Calculated properties

compound; symmetry; case; theory; remark; formation energy [eV]
In₂PBi; I-42d; neutral indium monovacancy (VIn), relative to the pure elements, supercell of 32 atoms; DFT (LDA); doubtful: it includes the strain energy of another functional's geometry; 2.53
BaIn₂Te₄; I422; neutral tellurium monovacancy (VTe), relative to the pure elements, supercell of 28 atoms; TM; doubtful: it includes the strain energy of another functional's geometry; 2.05
ZrMn₆GaSn₅; P-6m2; neutral tin self-interstitial (Snᵢ), relative to the pure elements, supercell of 39 atoms; BEEF-vdW; doubtful: it includes the strain energy of another functional's geometry; 2.52
Ti2IrRh9; P4/mmm; neutral Ir vacancy, 48-atom cell, from the pure elements; DFT-r2SCAN; doubtful; 1.46
BaFeS₂O₈; P-3; neutral oxygen monovacancy (VO) (4-fold site), relative to the pure elements, supercell of 36 atoms; DFT-HSE06; doubtful: it includes the strain energy of another functional's geometry; 2.88
In₄NP₃; P3m1; neutral phosphorus monovacancy (VP) (site 1 of 3), relative to the pure elements, supercell of 32 atoms; PET-OMAD-S+D3(BJ) (machine-learned potential); -; 1.85
Sc₃O; P6₃22; neutral carbon interstitial (Cᵢ), O-rich environment, 24 atoms per supercell; DFT (LDA); doubtful: it includes the strain energy of another functional's geometry; -1.28
Au₁₂AgZn₃; P4/mmm; neutral gold monovacancy (VAu) (site 2 of 5), relative to the pure elements, supercell of 32 atoms; MACE-MPA-0 (machine-learned potential); -; 0.44
Zn₃S₂Se; Pm; neutral zinc monovacancy (VZn) (site 6 of 6), relative to the pure elements, supercell of 24 atoms; r²SCAN+rVV10; -; 4.21
CaMg₅Sc₄; P4/mmm; neutral antisite scandium on the magnesium sublattice (ScMg) (site 1 of 3), relative to the pure elements, supercell of 40 atoms; PET-MAD-S 1.6 (machine-learned potential); -; 0.54
Ti₆Ir₇Al₁₆; Fm-3m; neutral titanium monovacancy (VTi), relative to the pure elements, supercell of 29 atoms; DFT-HSE06; doubtful: it includes the strain energy of another functional's geometry; 2.83
Ag2Sn3GeTe6; P-1; neutral O interstitial, 36-atom cell, from the pure elements; SevenNet-l3i5 (machine-learned potential); -; -1.12
InGa7Sb8; Pmm2; neutral Ga-on-Sb antisite (site 2 of 6), 32-atom cell, from the pure elements; DFT-r2SCAN; -; 1.21
NbIr₂Rh; P4/mmm; neutral antisite iridium on the niobium sublattice (IrNb), relative to the pure elements, supercell of 32 atoms; DFT-HSE06; doubtful: it includes the strain energy of another functional's geometry; 4.34
Bi3Sb3Se2Te7; P1; neutral Se interstitial, 30-atom cell, from the pure elements; PET-MAD-S 1.6+D3(BJ) (machine-learned potential); -; 0.87
W₃Cr₂N₅; P-6m2; neutral chromium monovacancy (VCr), relative to the pure elements, supercell of 40 atoms; PET-OMat-S (machine-learned potential); -; 0.56
Zr₅TaZn₄; P4/mmm; neutral antisite tantalum on the zinc sublattice (TaZn) (next to 6 Zn and 8 Zr), relative to the pure elements, supercell of 40 atoms; PET-OMat-S (machine-learned potential); -; 0.89
Pd₃ZnO₆; Cmmm; neutral zinc self-interstitial (Znᵢ), relative to the pure elements, supercell of 40 atoms; DFT-HSE06; doubtful: it includes the strain energy of another functional's geometry; 1.60
SnSi₅C₃Ge₃; Pmm2; neutral antisite tin on the silicon sublattice (SnSi) (site 4 of 5), relative to the pure elements, supercell of 48 atoms; SG4; doubtful: it includes the strain energy of another functional's geometry; 0.46
AgCu₃In; P-1; neutral antisite indium on the copper sublattice (InCu) (site 4 of 4), relative to the pure elements, supercell of 30 atoms; DFT-HSE06; doubtful: it includes the strain energy of another functional's geometry; 0.45
TiCu₅In₂; P4/mmm; neutral antisite copper on the indium sublattice (CuIn) (14-fold site), relative to the pure elements, supercell of 32 atoms; DFT-PBEsol; -; 0.39
Ag₃Cu₂Al₃; P3m1; neutral aluminum monovacancy (VAl) (next to 6 Ag and 6 Al), relative to the pure elements, supercell of 32 atoms; PET-OMat-S (machine-learned potential); -; 0.63
TaWS2Se2; P3m1; neutral Se vacancy (next to 3 Ta), 24-atom cell, from the pure elements; PET-MAD-S 1.6 (machine-learned potential); doubtful: it includes the strain energy of another functional's geometry; 2.85
HCrO2; Cc; neutral Cr vacancy, 32-atom cell, from the pure elements; r²SCAN+rVV10; -; 6.46
CoPtNi₃; I4mm; neutral antisite cobalt on the nickel sublattice (CoNi) (next to 4 Co and 8 Ni), relative to the pure elements, supercell of 25 atoms; DFT-r2SCAN; -; -0.20
InAl3PSb3; Pmm2; neutral Sb vacancy (site 2 of 3), 32-atom cell, from the pure elements; DFT-HSE06; doubtful: it includes the strain energy of another functional's geometry; 2.50
YSc₂Zn; P4mm; neutral scandium monovacancy (VSc) (4-fold site), relative to the pure elements, supercell of 32 atoms; PET-OMAD-S (machine-learned potential); -; 1.72
ZrTaV₄; F-43m; neutral antisite vanadium on the tantalum sublattice, relative to the pure elements, supercell of 24 atoms; PET-OMat-S (machine-learned potential); -; 0.74
Cd₅ZnS₄Se₂; Pmm2; neutral cadmium monovacancy (VCd) (next to 3 S and 1 Se), relative to the pure elements, supercell of 24 atoms; r²SCAN+D3(BJ); -; 4.34
In₃As₂Sb; P-3m1; neutral antisite antimony on the arsenic sublattice (SbAs), relative to the pure elements, supercell of 24 atoms; DFT-HSE06; doubtful: it includes the strain energy of another functional's geometry; 0.44
KTlAu2Te2; P-3m1; neutral Au vacancy, 24-atom cell, from the pure elements; DFT-HSE06; doubtful: it includes the strain energy of another functional's geometry; 0.39
YAlGe2O7; C2; neutral Ge vacancy, 33-atom cell, from the pure elements; MACE-MPA-0 (machine-learned potential); -; 10.26